Simulation summary

crystal & system & theory & kinetic energy of the fragment of 1 Ru and 1 Cl along the normal (at 15.41 fs) [eV] & kinetic energy of the fragment of 1 Ru and 1 Cl along the normal (at 31.72 fs) [eV] & kinetic energy of the fragment of 1 Ru and 1 Cl along the normal (at 49.36 fs) [eV] & kinetic energy of the fragment of 1 Ru and 1 Cl along the normal (at 69.58 fs) [eV] & kinetic energy of the fragment of 1 Ru and 1 Cl along the normal (at 91.24 fs) [eV] & kinetic energy of the fragment of 1 Ru and 1 Cl along the normal (at 118.25 fs) [eV] \\
\hline
initially bare Ru(0001), then modified (added Cl: 5.3 per nm²) & recoil ejection of RuCl from the surface, kick along the outward normal to the group fragment of 1 Ru and 1 Cl as a whole with ligands that it shared with its neighbours, which has 9 Ru-Ru and 2 Cl-Ru bonds to the surface and whose Ru lies 1.96 Å below the highest atom, 0.76 nm² cell at 0 K, one trajectory after a recoil of 9.321 eV & r2SCAN molecular dynamics & 7.98 & 6.51 & 5.18 & 3.88 & 2.80 & 1.84 \\